- vacuum-separated ZrO2 (100) slab containing 7 cation planes and constructed from the antipolar orthorhombic structure (space group Pbca), indexed on a 10.1 × 5.3 × 5.1 Å cell, bare: r2SCAN on r2SCAN+rVV10 geometries (remark: not checked against measurements) magnitude of the vacuum potential step across the slab 0.18 eV
- freestanding (001)-oriented film of TiO2 in the α-PbO2 structure (Pbcn, 6 cation layers thick), indexed on a 4.5 × 5.5 × 4.9 Å cell, 2×1 cell, with 2 HF taken up on each face per 50 Å² cell: r2SCAN+rVV10 (remark: not checked against measurements; sensitive to the arrangement of H) magnitude of the vacuum potential step across the slab 0.00 eV, ionization energy shift with respect to the bare film (referenced to the bulk band edge, average of both faces) 0.59 eV
- unsupported ultrathin film of rutile-phase GeO2 (P42/mnm) consisting of 4 cation planes parallel to (110), 2×1 cell, with 2 HF taken up on each face per 36 Å² cell: r2SCAN on r2SCAN+rVV10 geometries (remark: not checked against measurements; sensitive to the arrangement of H) magnitude of the vacuum potential step across the slab 0.00 eV